At the DFT (PBEsol) level, the Sr_Ba defect in cubic double perovskite ReZnBa₂O₆ (1/8 substitution) (remark: doubtful: the moment doesn't fit the electron count, so bands are partly filled on this k-mesh) shows a net μ_spin per cell of 3.845 Bohr magnetons and a largest single-site spin moment (m_max) of 0.475 Bohr magnetons.

According to r²SCAN+rVV10, In substituting for Si in Sr3Fe3Si2NbO14 in P321 (1 in 6) (remark: not the ground state) has a net μ_spin per cell of 44 Bohr magnetons and a largest single-site spin moment (m_max) of 3.840 Bohr magnetons.

At the DFT (r2SCAN) level, the P_Se defect in Al₃AgAs₂Se₂ in P4̄m2, tetragonal (1/8 substitution) (remark: doubtful) shows a net μ_spin per cell of 0.328 Bohr magnetons and a largest single-site spin moment (m_max) of 0.047 Bohr magnetons.

According to DFT-LDA, the neutral V_Ti defect in TiGeO₄ in Pmc2₁, orthorhombic (calculated in a cell of 24 atoms) has a net μ_spin per cell of 2 Bohr magnetons and a largest single-site spin moment (m_max) of 0.403 Bohr magnetons.

According to DFT (PBEsol), the neutral Tlᵢ defect in TlCsBr₂ in R3̄m, rhombohedral (calculated in a cell of 28 atoms) has a net μ_spin per cell of 1 Bohr magnetons and a largest single-site spin moment (m_max) of 0.159 Bohr magnetons.

At the DFT-LDA level, Cd substituting for Y (site 1 of 3) in monoclinic Y2O3 in C2/m (1 in 18) shows a net μ_spin per cell of 0.998 Bohr magnetons and a largest single-site spin moment (m_max) of 0.171 Bohr magnetons.

At the MS1 level, the Cd_Mn defect in MnCs₂F₅ in P4/mmm, tetragonal (1/4 substitution) (remark: not the ground state) shows a net μ_spin per cell of 11 Bohr magnetons and a largest single-site spin moment (m_max) of 3.551 Bohr magnetons.

At the optPBE-vdW level, the neutral V_I defect (2-fold site) in AlBrI₂ in Cm, monoclinic (calculated in a cell of 36 atoms) shows a net μ_spin per cell of 0.999 Bohr magnetons and a largest single-site spin moment (m_max) of 0.093 Bohr magnetons.

At the DFT (r2SCAN) level, Ca substituting for Fe (next to 4 Fe and 4 Ga) in D03 Fe3Ga in Fm-3m (1 in 24) (remark: doubtful) shows a net μ_spin per cell of 59.45 Bohr magnetons.

According to r²SCAN+D3(BJ), a neutral Zr vacancy in CuZrI6 in C2 (32-atom cell) (remark: doubtful: the moment doesn't fit the electron count, so bands are partly filled on this k-mesh) has a net μ_spin per cell of 2.174 Bohr magnetons and a largest single-site spin moment (m_max) of 0.307 Bohr magnetons.

At the mBEEF level, Au substituting for V in tetragonal LaVO4 in I41/amd (1 in 6) shows a net μ_spin per cell of 2 Bohr magnetons and a largest single-site spin moment (m_max) of 0.437 Bohr magnetons.

According to mBEEF, the Sc_Cr defect in NbCrBa₂O₆ in Fm3̄m, cubic (1/4 substitution) (remark: not the ground state) has a net μ_spin per cell of 9 Bohr magnetons and a largest single-site spin moment (m_max) of 2.849 Bohr magnetons.

According to DFT (r2SCAN), Si substituting for Ga (site 2 of 5) in In3Ga5P8 in Cm (1 in 15) (remark: doubtful: the moment doesn't fit the electron count, so bands are partly filled on this k-mesh) has a net μ_spin per cell of 0.556 Bohr magnetons and a largest single-site spin moment (m_max) of 0.042 Bohr magnetons.

According to r²SCAN+rVV10, the Cl_O defect (3-fold site) in MnBaS₂O₈ in R3̄, rhombohedral (1/32 substitution) has a net μ_spin per cell of 21 Bohr magnetons and a largest single-site spin moment (m_max) of 4.453 Bohr magnetons.

According to DFT (r2SCAN), Sb substituting for Si in reidite (ZrSiO4) in I41/a (1 in 8) has a net μ_spin per cell of 1 Bohr magnetons and a largest single-site spin moment (m_max) of 0.180 Bohr magnetons.

According to DFT (r2SCAN), a neutral Sc-on-Ga antisite in Sc3Co2Ga in P4/mmm (24-atom cell) (remark: doubtful) has a net μ_spin per cell of 5.216 Bohr magnetons.